{"formula": "Si-I", "case": "zinc-vacancy complex (Va_Si–Zn_Si), charge 0, atom: Zn with 6 Si at 2.75 Å, part of the defect", "xc": "r2SCAN ΔSCF", "remark": "such values missed their lab check, which had only other elements; one k-point can split like atoms by about 0.3 eV; less sure, as charge may have moved towards the hole", "core-level Zn 2p binding-energy shift (relative to Zn on Si's site at charge -2) [eV]": 1.43, "final-state (screening) part of the Zn 2p shift (relative to Zn on Si's site at charge -2) [eV]": 0.33}
{"formula": "OH-terminated α-cristobalite SiO₂(101), 4.9 single SiOH/nm²", "case": "reaction O-MoCl4* + SiH4 → O-MoHCl3* + SiH3Cl (ligand swap with a co-reactant; following O-H* + MoCl5 → O-MoCl4* + HCl; the grafted Mo is bonded to one O of the surface), surface supercell of 1.63 nm²", "xc": "RPBE//r2SCAN+rVV10", "remark": "not checked against measurements", "adsorption energy before reaction (negative if bound) [eV]": 0.26, "reaction energy (from the separated reactants to the separated products) [eV]": -0.06, "reaction energy (from the separated reactants to the adsorbed products, before desorption) [eV]": 0.31, "desorption energy of the gaseous product [eV]": -0.36}
{"formula": "InGaZnO₄ (amorphous, low density, 4.75 g/cm³)", "case": "O atom (bonded to 2 In and 1 Zn; 3.50 Å from the defect) at interstitial H (charge -1; as a hydroxyl; nearest metals In at 2.6 Å, Zn at 2.7 Å, In at 2.7 Å, Ga at 3.0 Å and Ga at 3.1 Å)", "xc": "r²SCAN", "remark": "such values missed their lab check; a learned potential made the glass; metals trap two of the electrons, and in HSE06 such forms are almost never as stable as charge +1", "quadrupole coupling C_Q of ¹⁷O [MHz]": 4.67, "field-gradient asymmetry η": 0.67}
{"formula": "C", "sg": "Fd3̄m", "case": "interstitial fluorine atom, charge state q = 0, spin S = 1/2, defect density 1×10²⁰ cm⁻³", "xc": "PBEsol (partly with r2SCAN force constants) + T-matrix and Boltzmann transport", "remark": "the same calculation in r2SCAN missed its lab check; leaves out scattering by the defect's spin or reorientation; from a small supercell, whose images affect the defect strongly; rough, as an atom is too loosely held to be harmonic", "lattice thermal conductivity at 300 K (with only the defect's force-constant change, as if it had no mass) [W/(m K)]": 661}
{"formula": "VAl₃", "sg": "I4/mmm", "case": "(110) slab, outer planes as cut: Al2/AlV/Al2/AlV at depths of 0.0/1.3/2.7/4.0 Å, axes: 3.8 × 3.8 × 8.3 Å", "xc": "rev-vdW-DF2", "remark": "not checked against measurements", "surface energy (at mid-range chemical potentials) [J/m2]": 1.5, "surface energy (Al-poor limit) [J/m2]": 1.6, "surface energy (Al-rich limit) [J/m2]": 1.4}
{"formula": "clean Co(0001)", "case": "HfCl4 adsorbed on a full inhibitor layer of (dimethylamino)trimethylsilane (bound by SiMe3(NMe2) → SiC5H14N* + ½ H2; 2.0 per nm²), 10 Pa gas pressure, 1.47 nm² cell", "xc": "transition-state theory on r2SCAN+rVV10", "remark": "not checked against measurements; it binds more strongly between the inhibitors; with estimated vibrations", "log10 of the equilibrium fractional coverage by the intact molecule, ignoring reactions (250 °C)": -7.4}
{"formula": "a shorted capacitor of wurtzite AlN (0001) between NiO2-ended LaNiO3(001) electrodes", "case": "8 cation planes thick, cubic perovskite LaNiO3 strained to fit the film, single domain", "xc": "RPBE on r2SCAN+rVV10 geometries", "remark": "not checked against measurements; an electrode reconstructed; an interface reacted; sensitive to spin", "out-of-plane electric field in the film (negative if it opposes the polarization) [MV/cm]": 0.9}
{"formula": "In-Ga-Zn oxide (amorphous, 1:1:4 metal atomic ratio)", "case": "Zn atom (neighbours O at 1.90, 1.91 and 1.98 Å; nearest metal Zn at 2.86 Å; 2.0 Å from the defect) at an O vacancy (charge +1; the missing O was bonded to 4 Zn; nearest metals Zn at 1.8 Å, Zn at 1.9 Å, Zn at 2.0 Å, Zn at 2.3 Å and Ga at 3.5 Å)", "xc": "LAK on r2SCAN geometries", "remark": "not checked against measurements; a learned potential made the glass; the isotropic part lacks core polarization; this form is never the stable one in HSE06", "isotropic ⁶⁷Zn hyperfine coupling [MHz]": 17.3, "principal ⁶⁷Zn hyperfine value (smallest in size) [MHz]": 10.0, "principal ⁶⁷Zn hyperfine value (middle in size) [MHz]": 11.8, "principal ⁶⁷Zn hyperfine value (largest in size) [MHz]": 30.1}
{"formula": "β-Si₃N₄(0001) terminated with 6.0 NH₂ and 6.0 NH groups per nm²", "case": "reaction N-SiH3* + NH3 → N-SiH2(NH2)* + H2 (co-reactant's ligand exchange; following N-H* + SiH3(NiPr2) → N-SiH3* + HNiPr2; the grafted Si is bonded to one NH of the surface), surface supercell of 1.50 nm²", "xc": "ωB97M-V//r2SCAN+rVV10", "remark": "r2SCAN+rVV10 missed its lab check on barriers", "activation barrier (from the adsorbed state) [eV]": 1.44, "transition-state energy (relative to the separated reactants) [eV]": 1.19, "reverse barrier (from the adsorbed products) [eV]": 1.74}
{"formula": "surface reaction CHCF_ads → CCF_ads + H_ads on single-crystal Ir(111)", "xc": "optB88-vdW//rev-vdW-DF2", "remark": "the same calculation in rev-vdW-DF2 missed its lab check", "activation barrier from the adsorbed reactant [eV]": 1.57, "energy of the transition state relative to the gas-phase reactant [eV]": -2.02}
{"formula": "gas-phase reaction Ti(iBu)4 → Ti(iBu)3 + iBu", "xc": "a collision-limit estimate on ωB97M-V//PBE0-D3(BJ)", "remark": "not checked against measurements", "log10 of an upper bound on the high-pressure rate constant in s⁻¹ (200 °C)": -6.4, "log10 of an upper bound on the high-pressure rate constant in s⁻¹ (300 °C)": -1.6, "log10 of an upper bound on the high-pressure rate constant in s⁻¹ (400 °C)": 1.8}
{"formula": "gas-phase reaction MoOF4 + cyclo[OSiH2OSiH2] → MoO(OSiH2OSiH2F)F3", "case": "second reactant: a molecular model of a siloxane ring of two Si; surface modeled: silica", "xc": "ωB97X-D3(BJ)", "Mo-F distance (reacting bond in the first reactant) [Å]": 1.84, "Mo-F Mayer bond order (reacting bond in the first reactant)": 0.90, "Hirshfeld charge on the Mo in the first reactant [e]": 1.13, "Si-O distance (reacting bond in the second reactant) [Å]": 1.68, "Si-O Mayer bond order (reacting bond in the second reactant)": 1.06, "Hirshfeld charge on the Si at the reaction site in the second reactant [e]": 0.5}